Formula  System  Method  Remark  log₁₀ D (D in m²/s) at 25 °C  log₁₀ D (D in m²/s) at 100 °C  log₁₀ D (D in m²/s) at 400 °C
additional H atom in a-Ta₇₅Si₂₅  mean over cells, no tunneling  PBEsol + harmonic transition-state theory on rescaled r²SCAN geometries and vibrations  the same calculation in r2SCAN missed its lab check on diffusion barriers; for H in metallic glasses such barriers are mostly above the measured ones; a learned potential made the glass; may be off by several orders of magnitude  -16.9  -14.8  -11.1